First-principles data

Rh(001)/P4mm-KNbO3(001)/Rh(001) junction in short circuit, 17 cation planes thick, ending in NbO2, fcc Rh strained to fit the film, abrupt single-domain model by r2SCAN+rVV10 (remark: not checked against measurements; carriers spilled into the film in r2SCAN+rVV10, so barriers and fields reflect a pinned band edge, not the interface) → P⊥(mid-film)/P⊥(bulk) 76 %
Pt(001)/P4mm-PbTiO3(001)/Pt(001) junction in short circuit, 21 cation planes thick, ending in PbO, fcc Pt strained to fit the film, abrupt single-domain model by r2SCAN+rVV10 (remark: not checked against measurements) → P⊥(mid-film)/P⊥(bulk) 97 %
wurtzite-phase GaN(0001) film with top and bottom RuAl(110) electrodes shorted together, 8 cation layers, CsCl-type RuAl pseudomorphic to the film, single ferroelectric domain, abrupt junctions by r2SCAN+rVV10 (remark: not checked against measurements; the electrode is strained by up to 7.6%) → P⊥(mid-film)/P⊥(bulk) 101 %
RuO2(110)/BaTiO3(001)/RuO2(110) capacitor (P4mm film, O-terminated electrodes) under short-circuit conditions, 11 cation planes thick, ending in BaO, rutile RuO2 strained to fit the film, single domain by r2SCAN+rVV10 (remark: not checked against measurements; an interface reacted) → P⊥(mid-film)/P⊥(bulk) 69 %
short-circuited metal-ferroelectric-metal capacitor of P4mm BaTiO3(001) with SrO-terminated SrRuO3(001) as the metal, 17 cation planes thick, ending in TiO2, cubic perovskite SrRuO3 strained to fit the film, abrupt single-domain model, with Zr in place of all the outermost cations at its top interface, polarized toward the top interface by r2SCAN+rVV10 (remark: not checked against measurements) → P⊥(mid-film)/P⊥(bulk) 82 %
a shorted capacitor of polar (Pca21) Hf0.5Zr0.5O2 (001) between Si-ended CoSi2(001) electrodes, 8 cation planes thick, ordered alloy, fluorite-type CoSi2 strained to fit the film, abrupt single-domain model, polarization counted from cubic fluorite, with 1 O removed for each outermost cation at its top interface, polarized away from the top interface by r2SCAN+rVV10 (remark: not checked against measurements; the electrode is strained by up to 5.1%) → P⊥(mid-film)/P⊥(bulk) 101 %
a shorted capacitor of polar (Pca21) Hf0.5Zr0.5O2 (001) between W(110) electrodes, 6 cation planes thick, ordered alloy, bcc W strained to fit the film, abrupt single-domain model, polarization counted from cubic fluorite by r2SCAN+rVV10 (remark: not checked against measurements; the film is so thin that its interfaces distort its middle) → P⊥(mid-film)/P⊥(bulk) 108 %
wurtzite AlN(0001) film sandwiched between two Pt(110) electrodes under short-circuit boundary conditions, 8 cation layers, fcc platinum pseudomorphic to the film, single ferroelectric domain, abrupt junctions by r2SCAN+rVV10 (remark: not checked against measurements; an electrode reconstructed) → P⊥(mid-film)/P⊥(bulk) 100 %
a shorted capacitor of wurtzite Al0.67Sc0.33N (0001) on Pt(111) and under Al(111), 8 cation planes thick, ordered alloy with zigzag chains of the rarer cation, fcc Pt and fcc Al strained to fit the film, abrupt single-domain model, polarized toward the top interface by r2SCAN+rVV10 (remark: not checked against measurements) → P⊥(mid-film)/P⊥(bulk) 95 %
shorted FeCAP made of (001)-oriented Pca21 Hf0.5Zr0.5O2 and Ir(111) electrodes, single-domain ordered-alloy film of 8 cation layers, abrupt interfaces, fcc-Ir coherently strained to the film, cubic fluorite as the polarization reference by r2SCAN+rVV10 (remark: not checked against measurements; the electrode is strained by up to 6.7%) → P⊥(mid-film)/P⊥(bulk) 106 %
a shorted capacitor of polar (Pca21) ZrO2 (001) between VO2-ended SrVO3(001) electrodes, 8 cation planes thick, cubic perovskite SrVO3 strained to fit the film, abrupt single-domain model, polarization counted from cubic fluorite by r2SCAN+rVV10 (remark: not checked against measurements; the electrode is strained by up to 6.3%; an electrode reconstructed) → P⊥(mid-film)/P⊥(bulk) 126 %
orthorhombic (Pca2_1) HfO2(001) ferroelectric capacitor with O-terminated IrO2(100) electrodes at zero bias, 8 cation planes thick, rutile IrO2 strained to fit the film, abrupt single-domain model, polarization counted from cubic fluorite by r2SCAN+rVV10 (remark: not checked against measurements; the electrode is strained by up to 5.1%; the film became distorted at an interface) → P⊥(mid-film)/P⊥(bulk) 64 %